DFT results

According to r2SCAN meta-GGA, HfPd4Pt3 [Immm, No. 71] has a shear elastic modulus of 79.2 GPa, an elastic modulus (E) of 211 GPa, a negative ratio of transverse to axial strain of 0.33, a crystal density of 15.9 g/cm3, a B of 210 GPa and a universal anisotropic index of 0.58.
According to r2SCAN+rVV10, AgBi4Te7 [P-3m1, No. 164] has a minimum silver–tellurium bond distance d_min of 2.96 Å and a minimum bismuth–tellurium bond distance d_min of 3.05 Å.
At the r2SCAN meta-GGA level, RhPt6Cu [P4/mmm] shows an average interband ε₂ between 800 and 2500 nm of 80.
According to r2SCAN meta-GGA, SrZnSn [P6_3/mmc, No. 194] has a CIELAB lightness of 78, a CIELAB a* (+ red, − green) of -1, a b* coordinate in CIELAB colour space of 15 and a chroma in the CIE L*a*b* colour space of 15.
At the r2SCAN meta-GGA level, double perovskite LiSr2ReO6 [Fm-3m, No. 225] shows a main component V_zz of the EFG tensor at Li of 0.00 ×10²¹ V/m², a main component V_zz of the EFG tensor at Sr of 0.00 ×10²¹ V/m², a main component V_zz of the EFG tensor at Re of 0.00 ×10²¹ V/m², a main component V_zz of the EFG tensor at O of 0.22 ×10²¹ V/m², an electric field gradient asymmetry η at the oxygen nucleus of 0.00 and an O quadrupolar coupling magnitude of 0.136 MHz.
According to HSE06 hybrid DFT, K2SnSbH [P2_1/m, No. 11] has a computed band gap E_g of 0.9 eV.
According to r2SCAN+U, Ba2UVO6 [R-3m, No. 166] has a basal-plane hole effective mass of 2.2 m_e and a hole effective mass along the c axis of 1.9 m_e.
At the r2SCAN+rVV10 shifted to the HSE06 gap level, C15H11NO3S [P-1, No. 2] shows a lowest photon energy with direct absorption coefficient α_dir ≥ 1 μm⁻¹ of 3.26 eV, a computed onset–gap separation (E_onset − E_gap) of 0.21 eV, a lowest photon energy with direct absorption coefficient α_dir ≥ 10 μm⁻¹ of 4.33 eV, a coefficient of direct absorption for 589 nm light of 0.00 per μm and a photovoltaic efficiency limit of a 0.5 μm film from direct optical transitions of 1.4 %.
At the r2SCAN meta-GGA level, Hf2GaGe [P2_1/m, No. 11] shows an average interband ε₂ between 800 and 2500 nm of 20.
According to r2SCAN meta-GGA, Sc6IrAs2 [P-62m, No. 189] has a free-carrier plasma frequency of 2.04 eV, an RMS Fermi velocity of 2.62 ×10⁵ m/s, a ρ_0λ product of 32.2 ×10⁻¹⁶ Ω m², a minimum plasma energy ħω_p of 1.41 eV, a maximum plasma frequency of 2.92 eV and a ρλ product along the best axis of 15.9 ×10⁻¹⁶ Ω m².
According to r2SCAN meta-GGA, YRhIr2B2 [Cmmm, No. 65] has a resistivity–mean free path product along the worst axis of 30.5 ×10⁻¹⁶ Ω m².
At the r2SCAN+U+rVV10 level, Tl3Mn2I8 [C2/m, No. 12] shows a resistivity–mean free path product along the worst axis of 381 ×10⁻¹⁶ Ω m² and a current spin polarization of 60 %.
According to r2SCAN meta-GGA, Mg14InGa [P4/mmm] has a volume-normalised absorption cross-section of a small spherical particle in water over 400–700 nm of 5.7 μm²/μm³ and a volume-normalised absorption cross-section of a small spherical particle in water over 700–1350 nm of 1.3 μm²/μm³.
According to r2SCAN meta-GGA, CaNiP2 [I-4m2] has a Ca-3d N(E_F) per eV per Ca atom of 0.26, a Ni-3d N(E_F) per eV per Ni atom of 0.70 and a P-3p N(E_F) per eV per P atom of 0.46.
At the r2SCAN meta-GGA level, scheelite-type potassium metaperiodate shows a main component V_zz of the EFG tensor at K of -0.25 ×10²¹ V/m², an electric field gradient asymmetry η at the potassium nucleus of 0.00, a K quadrupolar coupling magnitude of 0.361 MHz, a frequency of the uppermost K NQR line of 0.180 MHz, a main component V_zz of the EFG tensor at I of 0.64 ×10²¹ V/m² and an electric field gradient asymmetry η at the iodine nucleus of 0.00.
According to r2SCAN meta-GGA, La2Pt3AgGe4 [P-4m2, No. 115] has a main component V_zz of the EFG tensor at La of 2.92 ×10²¹ V/m², an electric field gradient asymmetry η at the lanthanum nucleus of 0.83, a La quadrupolar coupling magnitude of 14.5 MHz, a frequency of the uppermost La NQR line of 2.89 MHz, a main component V_zz of the EFG tensor at Ag of -0.62 ×10²¹ V/m² and an electric field gradient asymmetry η at the silver nucleus of 0.00.
According to r2SCAN meta-GGA, Sr3Ag4Sn4 [Immm, No. 71] has a real part ε_1 of the complex permittivity for 633 nm light of -4.9 and an ε″(633 nm) of 12.
At the r2SCAN+U shifted to the HSE06 gap level, Al9CrO12(BO3)2 [P1, No. 1] shows a n_∞ of 1.60, an ion-clamped dielectric constant of 2.56, a refractive index at a wavelength of 589 nm of 1.61, a birefringence in the long-wavelength limit of 0.025, a Δn at 589 nm of 0.026 and an Abbe number (ν_d) of 73.
According to r2SCAN meta-GGA, LiVN2 [Pna2_1, No. 33] has a V quadrupolar coupling magnitude of 2.33 MHz and a frequency of the uppermost V NQR line of 0.460 MHz.
At the r2SCAN meta-GGA level, YPt2CuAl [I-4m2, No. 119] shows an interband imaginary permittivity ε″ at 0.5 eV of 69, an interband imaginary permittivity ε″ at 0.75 eV of 67, an interband imaginary permittivity ε″ at 1 eV of 50, an interband imaginary permittivity ε″ at 1.25 eV of 22, an interband imaginary permittivity ε″ at 1.5 eV of 15 and an interband imaginary permittivity ε″ at 2 eV of 12.
According to r2SCAN meta-GGA, Ca2Au3Al4Sn [P-4m2, No. 115] has a free-carrier plasma frequency of 5.32 eV, an RMS Fermi velocity of 7.81 ×10⁵ m/s, a ρ_0λ product of 13.9 ×10⁻¹⁶ Ω m², a minimum plasma energy ħω_p of 4.16 eV, a maximum plasma frequency of 5.81 eV and a ρλ product along the best axis of 11.7 ×10⁻¹⁶ Ω m².
At the r2SCAN+rVV10 level, Cs2CoSe2 [Ibam, No. 72] shows a m_e* along c of 2.0 m_e, an electron effective mass along the a axis of 19 m_e and an electron effective mass m_e* along the b direction of 25 m_e.
According to r2SCAN meta-GGA, La5Ru2Sn [I4/mcm, No. 140] has a hyperbolic window width of 0.00 eV and an average interband ε₂ between 800 and 2500 nm of 36.
According to r2SCAN meta-GGA, Rh2ZnIn [P4/mmm, No. 123] has a hyperbolic window width of 0.00 eV and an average interband ε₂ between 800 and 2500 nm of 19.